Simulation summary

| Formula | System | Functional | Remark | -1/-2 CTL referenced to the VBM of amorphous SiO2 [eV] | E_C − E_t (-1/-2, a-SiO2) [eV] |
|---|---|---|---|---|---|
| an O vacancy near the interface of amorphous La2O3 on amorphous SiO2 | 6.0 Å into the amorphous SiO2 from interface 1, at a site bonded to 2 Si | HSE06 | one site in one model; a metastable level; this method missed its lab check | 6.31 | 1.16 |